Formula & Space group & Case & Method & Remark & Result \\
\hline
rhombohedral BiRbKCsF6 & R3 & - & PBEsol & doubtful: the cell and its end members may not have kept one structure & enthalpy of mixing ΔH_mix from the R3 end members CsRb2BiF6 and CsK2BiF6 -5.190 meV per atom \\
monoclinic GaInAlBAs4 & Pm & at 6 GPa & PET-OMat-S (machine-learned potential) & without LO-TO splitting & maximum zone-center phonon frequency (no LO-TO splitting) 594 1/cm \\